hexagonal La₂AsTe in P6₃/mmc by HSE06 -> frequency of the lowest Γ-point optical mode (negative values denote imaginary frequencies) 52.09 cm-1
Hf3Ta2TiN6 in P3m1 by MACE-MPA-0 (machine-learned potential) -> frequency of the lowest Γ-point optical mode (negative values denote imaginary frequencies) 58.63 cm-1
C12H8AgN5O3 in C2, at 4 GPa by r2SCAN+D3(BJ) -> frequency of the lowest Γ-point optical mode (negative values denote imaginary frequencies) 21.32 cm-1
In2GaN3 in Immm by PET-MAD-S 1.6 (machine-learned potential) -> frequency of the lowest Γ-point optical mode (negative values denote imaginary frequencies) -162.2 cm-1
trigonal Cd₅ZnSe₄Te₂ in P3m1 by SOGGA -> frequency of the lowest Γ-point optical mode (negative values denote imaginary frequencies) 15.57 cm-1
Zn2SbV3O8 in R-3m by PET-OMat-S (machine-learned potential) (remark: not the ground state) -> frequency of the lowest Γ-point optical mode (negative values denote imaginary frequencies) 106.5 cm-1
orthorhombic CoRhAs₂ in Pmc2₁ by PET-OMat-S (machine-learned potential) -> frequency of the lowest Γ-point optical mode (negative values denote imaginary frequencies) 97.11 cm-1
rhombohedral Zr₂Mo₃Ni in R3̄m by SevenNet-l3i5 (machine-learned potential) -> frequency of the lowest Γ-point optical mode (negative values denote imaginary frequencies) 75.65 cm-1
hexagonal NaBeAs in P6₃/mmc, +2% biaxial strain in the (10-10) plane, other dimensions held by PBEsol -> frequency of the lowest Γ-point optical mode (negative values denote imaginary frequencies) 60.35 cm-1
rhombohedral C₃H₁₂GaN in R3m, at 8 GPa by PET-MAD-S 1.6+D3(BJ) (machine-learned potential) -> frequency of the lowest Γ-point optical mode (negative values denote imaginary frequencies) -268.7 cm-1
orthorhombic barium metaniobate in Pbcn by MACE-MPA-0 (machine-learned potential) -> frequency of the lowest Γ-point optical mode (negative values denote imaginary frequencies) 49.41 cm-1
cubic NaAg₃HfS₄ in P4̄3m by SOGGA11 -> frequency of the lowest Γ-point optical mode (negative values denote imaginary frequencies) 44.60 cm-1
orthorhombic TaNbAs₂ in Imm2, +2.4% biaxial strain in the (001) plane by PBEsol -> frequency of the lowest Γ-point optical mode (negative values denote imaginary frequencies) 128.8 cm-1
orthorhombic TiIr₂B₄ in Immm by PET-OMat-S (machine-learned potential) -> frequency of the lowest Γ-point optical mode (negative values denote imaginary frequencies) 117.9 cm-1
orthorhombic carbon dioxide in Pnma, at 4 GPa by r2SCAN+D3(BJ) (remark: doubtful: two programs disagree under rVV10) -> frequency of the lowest Γ-point optical mode (negative values denote imaginary frequencies) 65.31 cm-1
tetragonal Sc₅GaP₆ in P4/mmm by PET-OMAD-S (machine-learned potential) -> frequency of the lowest Γ-point optical mode (negative values denote imaginary frequencies) 25.69 cm-1